{"compound": "SrPtBi₂ intermetallic", "space_group": "Cmmm", "method": "DFT-r2SCAN", "volume per atom [Å³ per atom]": 29.9}
{"compound": "nickel zirconium germanide (Ni₂ZrGe₂)", "space_group": "I4/mmm", "method": "AM05", "volume per atom [Å³ per atom]": 14.5}
{"compound": "Si7C", "space_group": "P-4m2", "system": "-0.8% biaxial strain in the (110) plane", "method": "DFT-PBEsol", "volume per atom [Å³ per atom]": 17.1}
{"compound": "Mg₄LaY intermetallic", "space_group": "F4̄3m", "method": "MS-PBEl", "volume per atom [Å³ per atom]": 27.5}